{"formula": "the gas-phase dissociation Si(iPr)3⁻ → Si(iPr)2⁻ + iPr", "xc": "ωB97M-V//ωB97X-D3(BJ)", "remark": "not checked against measurements", "ΔE of dissociation at 0 K [eV]": 2.79}
{"formula": "monoclinic (P21/c) ZrO2 with Al on 12.5% of the cation sites, Si on 6.25% of the cation sites and compensating vacancies on 3.12% of the O sites", "case": "stress-free, one quasi-random Zr26Al4Si2O62 cell", "xc": "hybrid DFT (HSE06)", "remark": "not checked against measurements; the monoclinic phase is strongly distorted", "average ion-clamped dielectric constant ε_∞": 4.19}
{"formula": "amorphous InGaZnO₄ quenched at 3 K/ps", "case": "O atom (bonded to 1 In, 2 Ga and 1 Zn at 1.83 to 2.28 Å), quenched structure 5, no defects", "xc": "HSE06 on r2SCAN geometries", "remark": "such values missed their lab check; a learned potential made the glass", "electric quadrupole coupling constant C_Q of the O-17 nucleus [MHz]": -4.07}
{"formula": "gas-phase dissociative ionization e⁻ + PCl2(NEt2) → PCl2 + NEt2⁺ (rearranged) + 2 e⁻", "xc": "B2GP-PLYP-D3(BJ)//ωB97X-D3(BJ)", "remark": "not checked against measurements", "thermodynamic threshold energy at 0 K [eV]": 8.16}
{"formula": "(0001)-oriented β-Si₃N₄ with surface concentrations of 6.0 × 10¹⁴ NH₂/cm² and 6.0 × 10¹⁴ NH/cm²", "case": "Ta atom (in Cl3H2NTa; bonded to N and 3 Cl, and to N of the surface) of the adsorbed product of the step N-TaCl4* + NH3 → N-TaCl3(NH2)* + HCl (earlier: TaCl5 binds at N-H and loses Cl as HCl), areal coverage of 0.67 per square nanometer", "xc": "r2SCAN ΔSCF on r2SCAN+rVV10 geometries", "remark": "not checked against measurements; the product may have lower forms; less sure for a transition metal in a compound", "Ta 4f7/2 CLS relative to Ta coordinated to 5 Cl in an isolated TaCl₅ molecule [eV]": -4.67, "initial-state Ta 4f7/2 chemical shift referenced to Ta bonded to 5 Cl atoms in the free TaCl₅ molecule [eV]": -3.68, "final-state term of ΔBE(Ta 4f7/2) vs. gas-phase TaCl₅ (reference Ta bonded to 5 Cl) [eV]": -0.99}
{"formula": "the reaction Mo(NH)(OH)Cl2* → Mo(OH)Cl2* + NH* on Mo/N-terminated β-Mo2N(001)", "xc": "harmonic transition-state theory on r2SCAN+rVV10//rev-vdW-DF2", "remark": "the same calculation in rev-vdW-DF2 missed its lab check on barriers", "log10 of the reverse reaction rate per site in s⁻¹ at unit coverages and 300 °C": 4.2}
{"formula": "dissociation of SiCl₂OC(CH₃)(CHC(CH₃)(O))* into SiClOC(CH₃)(CHC(CH₃)(O))* and Cl* on Si-terminated RhSi(011) (MnP structure, b < a < c setting)", "xc": "rev-vdW-DF2", "remark": "this method missed its lab check", "activation barrier relative to the adsorbed reactant [eV]": 0.21}
{"formula": "WSe₂ (3 layers, stacked AbA BcB CaC)", "case": "stacking order: bottom → top, anions: uppercase", "xc": "r2SCAN+rVV10", "remark": "not checked against measurements", "CBM weight on layer 2 from the bottom [%]": 46, "CBM weight on layer 3 from the bottom [%]": 16}
{"formula": "the gas-phase reaction SiH3(NMe2) + HF → SiH2F(NMe2) + H2", "xc": "r2SCAN-D4//PBE0-D3(BJ)", "remark": "not checked against measurements; the barrier from the reactants' complex may be much higher", "ΔH‡ (298 K), one step, relative to separated reactants [kJ/mol]": 81.7}
{"formula": "m-hafnium oxide", "case": "Sc_{Hf} defect, charge 0, spin 1/2, about C1 symmetry, nucleus: O with 2 Hf at 2.02 to 2.10 Å and 1 Sc at 2.05 Å, 2.76 Å from the atom with the most spin", "xc": "hybrid DFT (HSE06)", "remark": "a lower, rearranged state exists", "¹⁷O principal hyperfine coupling constant (smallest in magnitude) [MHz]": -0.22, "¹⁷O HFC principal value A_ii (second largest in magnitude) [MHz]": -0.39, "¹⁷O A-tensor eigenvalue of largest magnitude [MHz]": -17.6, "core spin-polarisation contribution to A_iso(¹⁷O) [MHz]": 4.73}
{"formula": "TiN(001)/amorphous HfO₂/TiN(001) with an excess of 5.2 O atoms nm⁻²", "case": "Ti atom (bonded to 5 N at 2.00 to 2.13 Å and 1 F at 2.17 Å; bonded to the added F; 4.1 Å into the electrode from the electrode's outer plane) at interstitial F (2.3 Å into the electrode from the electrode's outer plane) in a stack", "xc": "r2SCAN ΔSCF", "remark": "atoms' shifts narrowly missed their lab check; one small model of the interface; the stack has a lower, rebuilt form; includes a wider rearrangement of the stack; atoms move off their sites; a lower structure may be missing", "Fermi-level-referenced Ti 2p3/2 binding energy (calibrated with one measured line) [eV]": 454.96, "Ti 2p core-level shift relative to the mean binding energy inside the defect-free electrode [eV]": -0.10}
{"formula": "wurtzite GaN containing 8.33 at.% yttrium relative to total cations", "case": "(0001) film, biaxial strain ε = +2%, one quasi-random cation arrangement in a Ga₄₄Y₄N₄₈ cell", "xc": "DFT (PBEsol)", "remark": "not checked against measurements", "ε_⊥(0) relative to c at fixed strain": 11.37, "static dielectric constant along c at fixed strain": 12.85}
{"formula": "the first transition state in the aqueous oxidation of the Ge-Ge bond of GeHF2-GeH3 (a cluster model of germanium) by peracetic acid", "case": "3 further explicit waters, etchant at 1 mol/L, multistep oxidation; at this point: Ge-O forms and H transfer", "xc": "ωB97M-V/SMD//B3LYP-D4", "Wiberg bond index (WBI) for the Ge-Ge bond to the departing group": 0.93, "central Ge atomic charge (IAO) [e]": 1.11, "net atomic charge of the leaving Ge from IAO population analysis [e]": 0.28, "Wiberg bond order (WBO) of the forming germanium–oxygen bond": 0.28}
{"formula": "SiBrI surface species on a TaSi₂(101̄2) slab with silicon termination", "xc": "optB88-vdW//rev-vdW-DF2", "remark": "the same calculation in rev-vdW-DF2 missed its lab check; some starts fell apart, so it may be short-lived", "ΔE_form (ref. HBr(g), SiH₄(g), HI(g), H₂(g)) [eV]": -2.28}
{"formula": "amorphous In-Ga-O with In:Ga = 1:1", "case": "O atom (bonded to 2 In and 2 Ga at 1.93 to 2.15 Å), quenched structure 1, no defects", "xc": "r2SCAN with semicore states", "remark": "such values missed their lab check; a learned potential made the glass", "electric quadrupole coupling constant C_Q of the O-17 nucleus [MHz]": -1.82}
{"formula": "clean Cu(111)", "case": "band of the bend of CH bonded to two C (mixed with the bend of CH bonded to two C and Cu; the 7th highest in wavenumber of 8 such; one mode per cell) at the reacting site after the step aniline → NHPh* + H* (aniline dissociates at a bond to H), cell area 0.9 nm²", "xc": "DFT (PBEsol)", "remark": "such values missed their lab check in r2SCAN+rVV10; the product may have lower forms", "harmonic vibrational wavenumber ν̃ [cm^-1]": 782}
{"formula": "gaseous [AlH3]2", "case": "name: aluminium trihydride dimer", "xc": "r2SCAN-D4//ωB97X-D3(BJ)", "remark": "this method's mean absolute error is over its lab check's limit", "VIE [eV]": 10.33}
{"formula": "Mo₂Lu₂C₃", "sg": "C2/m, monoclinic", "case": "crystal structure from r²SCAN, cell edges b, c, a in order of increasing length", "xc": "r2SCAN + SOC", "v_F (Fermi-surface average) [×10⁵ m/s]": 4.05}
{"formula": "near-interfacial V_Si center in a SiO₂-on-Si(110) stack", "case": "1.0 Å inside Si, measured from interface 1, 1 O + 3 Si bonded", "xc": "hybrid DFT (HSE06)", "remark": "one site in one model; this method missed its lab check", "Fermi contact coupling of 29Si at the atom carrying the most spin, charge state +1 [MHz]": -274.7}
{"formula": "gas-phase ion-pair formation e⁻ + SiMe3(NH2) → SiMe2(NH2)⁺ + CH3⁻ + e⁻", "xc": "r2SCAN-D4//ωB97X-D3(BJ)", "remark": "not checked against measurements", "thermodynamic threshold energy at 0 K [eV]": 9.47}
{"formula": "free-standing (001) slab of polar orthorhombic (Pca21) Hf₀.₅Zr₀.₅O₂ with 6 cation layers", "case": "polar axis c, Hf and Zr in alternate planes, at +3% biaxial strain, with 1 × (OH⁻ added on the positive face and H⁺ added on the negative face) per 28 Å² cell", "xc": "r2SCAN+rVV10", "remark": "not checked against measurements", "ECoN in cation layer 1 (numbered from the positive face of the polarization)": 5.4, "ECoN in cation layer 2 (numbered from the positive face of the polarization)": 6.8, "ECoN in cation layer 3 (numbered from the positive face of the polarization)": 6.6, "ECoN in cation layer 4 (numbered from the positive face of the polarization)": 6.7, "ECoN in cation layer 5 (numbered from the positive face of the polarization)": 6.0, "ECoN in cation layer 6 (numbered from the positive face of the polarization)": 5.5}
{"formula": "one Au atom on free-standing monolayer 1H-MoS2 with one S vacancy in the upper face, at 6% biaxial tension", "case": "where it lands from below", "xc": "r2SCAN+rVV10", "remark": "this method missed its lab check", "atom height above the monolayer mid-plane [Å]": -3.63}
{"formula": "the gas-phase reaction ZnH(NEt2) → Zn(NEt2) + H", "xc": "a collision-limit estimate on ωB97M-V//PBE0-D3(BJ)", "remark": "not checked against measurements", "log10(k∞,max/s⁻¹) at 200 °C": -21.6, "log10(k∞,max/s⁻¹) at 300 °C": -14.9, "log10(k∞,max/s⁻¹) at 400 °C": -10.1}
{"formula": "adsorbed Rh monomer at a type-B step (triangular microfacet) on Ru(0001)", "xc": "RPBE", "adatom energy at the step bottom relative to the terrace [eV]": -0.556}
{"formula": "W(110)-(2×1)-O (0.5 ML, threefold hollow sites)", "case": "reaction BuSH → SBu* + H* (by S-H scission, on the surface's metal atoms; BuSH = butanethiol), 10 Pa gas pressure, 1.13 nm² cell", "xc": "transition-state theory on r2SCAN+rVV10", "remark": "this method missed its lab check on sticking probabilities", "Arrhenius parameter E_a for the rate constant from the adsorbed state at 250 °C [eV]": 0.25, "log10(A / s⁻¹) for the reaction from the adsorbed state at 250 °C": 12.8, "log10 of the surface reaction rate constant relative to the adsorbed state, k in s⁻¹, T = 250 °C": 10.3, "log10 of the back-reaction rate constant in s⁻¹ at 250 °C": -2.7, "log10 γ (γ = reaction probability per collision) at 250 °C": 0.0}
{"formula": "stack of Al2O3 on As-terminated GaAs(001)", "case": "interface 1, the upper As-terminated (001) face of GaAs against Al2O3", "xc": "DFT (r2SCAN)", "remark": "one small model of the interface; the same calculation in HSE06 missed its lab check", "ΔE_V = E_V(GaAs) − E_V(a-Al₂O₃) [eV]": 3.35, "CB offset for electrons in GaAs at the barrier of amorphous Al₂O₃, E_C(a-Al₂O₃) − E_C(GaAs) [eV]": 0.17}
{"formula": "cyclic adsorbate cyclo[CH₂CH₂CH₂CH₂CH₂CH₂CHCH] on a Rh(111) slab", "xc": "detailed balance with unit sticking on rev-vdW-DF2", "remark": "this method missed its lab check on binding energies", "log10(k_des/s⁻¹) at 200 °C": 0.2, "log10(k_des/s⁻¹) at 300 °C": 3.3, "log10(k_des/s⁻¹) at 400 °C": 5.4}
{"formula": "Co₂ZrSi₂", "sg": "I4/mmm, tetragonal", "case": "single-crystalline, specularity parameter p = 0, average over crystal orientations", "xc": "r2SCAN + a Boltzmann size-effect model", "remark": "not checked against measurements; its bulk resistivity comes from a calculation that missed its lab check", "line resistivity at 295 K (5 nm CD, aspect ratio 1) [μΩ·cm]": 42.7, "line resistivity at 295 K (10 nm CD, aspect ratio 1) [μΩ·cm]": 28.2, "line resistivity at 295 K (20 nm CD, aspect ratio 1) [μΩ·cm]": 20.9, "line resistivity at 295 K (50 nm CD, aspect ratio 1) [μΩ·cm]": 16.5}
{"formula": "3C-SiC", "sg": "F-43m", "case": "Ag on C's site, charge +3, no free-carrier scattering, 1e20 defects/cm³", "xc": "HSE06 (partly with r2SCAN force constants) + T-matrix and Boltzmann transport", "remark": "the same calculation in r2SCAN missed its lab check on dopants that give free carriers; the defect's scattering is probably a little low; from a small supercell, whose images affect the defect strongly", "κ_lat(200 K) [W/m-K]": 210, "κ_lat(400 K) [W/m-K]": 145, "κ_lat(600 K) [W/m-K]": 110}
{"formula": "gas-phase ion-pair formation e⁻ + AcOtBu → CH3C(O)OC(CH3)2⁺ + CH3⁻ + e⁻", "case": "parent molecule: tert-butyl acetate", "xc": "ωB97M-V//ωB97X-D3(BJ)", "remark": "not checked against measurements", "thermodynamic threshold energy at 0 K [eV]": 9.89}
{"formula": "gas-phase dissociative ionization e⁻ + Ti(NHMe)(OMe)3 → Ti(NHMe)(OMe)2⁺ + OCH3 + 2 e⁻", "xc": "B2GP-PLYP-D3(BJ)//ωB97X-D3(BJ)", "remark": "not checked against measurements", "thermodynamic threshold energy at 0 K [eV]": 10.31}
{"formula": "TiN(111) slab capped by a complete O plane in place of the next N plane, with one O–H bond per three capping O atoms", "case": "F atom (bonded to B; accepting an H bond from O; one of 3 alike) of intact adsorbed BF3, areal coverage of 1.08 per square nanometer", "xc": "RPBE ΔSCF on r2SCAN+rVV10 geometries", "remark": "not checked against measurements; an idealized termination", "ΔE_B(F 1s) relative to B-bonded F in BF₃ gas with the surface's pre-adsorption work function added [eV]": -5.18}